Computed values

Calculations on Na$_{3}$BiCl$_{6}$ (space group R-3) with r²SCAN+rVV10 yield a mean Bader basin volume (Na) of 9.3 Å³, a mean Bader basin volume (Bi) of 20.2 Å³ and a mean Bader basin volume (Cl) of 35.5 Å³.
Calculations on kappa-phase Hf$_{9}$Re$_{4}$B with r²SCAN yield a mean Bader basin volume (Hf) of 17.0 Å³, a mean Bader basin volume (Re) of 22.6 Å³ and a mean Bader basin volume (B) of 18.8 Å³.
Calculations on CaYAgS$_{3}$ (space group C2/m) with r²SCAN yield a mean Bader basin volume (Ag) of 19.9 Å³, a mean Bader basin volume (Ca) of 14.1 Å³, a mean Bader basin volume (Y) of 14.2 Å³ and a mean Bader basin volume (S) of 28.1 Å³.
Calculations on NaCrPuO$_{6}$ (space group C2/c) with r²SCAN+U yield a mean Bader basin volume (Na) of 8.8 Å³, a mean Bader basin volume (Cr) of 7.1 Å³, a mean Bader basin volume (Pu) of 17.0 Å³ and a mean Bader basin volume (O) of 16.6 Å³.
Calculations on ScCuSi (space group P-62m) with r²SCAN yield a mean Bader basin volume (Sc) of 10.8 Å³, a mean Bader basin volume (Cu) of 14.8 Å³ and a mean Bader basin volume (Si) of 20.7 Å³.
With r²SCAN, we obtain for Rh$_{4}$CuGa$_{3}$ (space group R-3m) a mean Bader basin volume (Rh) of 15.9 Å³, a mean Bader basin volume (Cu) of 10.5 Å³ and a mean Bader basin volume (Ga) of 10.6 Å³.
With r²SCAN, we obtain for beta-BaB$_{4}$O$_{7}$ a mean Bader basin volume (Ba) of 21.0 Å³, a mean Bader basin volume (B) of 1.2 Å³ and a mean Bader basin volume (O) of 11.6 Å³.
Calculations on Pd$_{5}$InAs (space group P4/mmm) with r²SCAN yield a mean Bader basin volume (Pd) of 16.8 Å³, a mean Bader basin volume (In) of 14.8 Å³ and a mean Bader basin volume (As) of 14.3 Å³.
With r²SCAN, we obtain for ZnIn$_{3}$ (space group Pnma) a mean Bader basin volume (Zn) of 18.8 Å³ and a mean Bader basin volume (In) of 25.2 Å³.
Calculations on Ra$_{2}$Zn$_{2}$Sb$_{2}$O (space group P6$_{3}$/mmc) with r²SCAN+rVV10 yield a mean Bader basin volume (Ra) of 30.8 Å³, a mean Bader basin volume (Zn) of 17.0 Å³, a mean Bader basin volume (Sb) of 41.7 Å³ and a mean Bader basin volume (O) of 14.2 Å³.
With r²SCAN, we obtain for Fe5Pt6Al (space group Cmmm) a mean Bader basin volume (Fe) of 10.1 Å³, a mean Bader basin volume (Pt) of 18.7 Å³ and a mean Bader basin volume (Al) of 5.1 Å³.
Calculations on Li$_{4}$Fe$_{3}$Sb(PO$_{4}$)$_{4}$ (space group P1) with r²SCAN+U yield a mean Bader basin volume (Li) of 3.1 Å³, a mean Bader basin volume (Fe) of 10.9 Å³, a mean Bader basin volume (Sb) of 22.3 Å³, a mean Bader basin volume (P) of 2.8 Å³ and a mean Bader basin volume (O) of 14.6 Å³.
Calculations on PdPtCuGa (space group Pmmm) with r²SCAN yield a mean Bader basin volume (Pd) of 15.5 Å³, a mean Bader basin volume (Pt) of 18.2 Å³, a mean Bader basin volume (Cu) of 10.7 Å³ and a mean Bader basin volume (Ga) of 11.0 Å³.
With r²SCAN, we obtain for La4AgSiN (space group Cmcm, no. 63) a mean Bader basin volume (La) of 25.3 Å³, a mean Bader basin volume (Ag) of 38.6 Å³, a mean Bader basin volume (Si) of 39.6 Å³ and a mean Bader basin volume (N) of 15.0 Å³.
With r²SCAN+rVV10, we obtain for SbI$_{5}$F$_{6}$ (space group P-1) a mean Bader basin volume (Sb) of 8.2 Å³, a mean Bader basin volume (I) of 40.0 Å³ and a mean Bader basin volume (F) of 16.7 Å³.
With r²SCAN, we obtain for Pt2InGe2 (space group C2/m) a mean Bader basin volume (Pt) of 21.2 Å³, a mean Bader basin volume (In) of 19.1 Å³ and a mean Bader basin volume (Ge) of 15.6 Å³.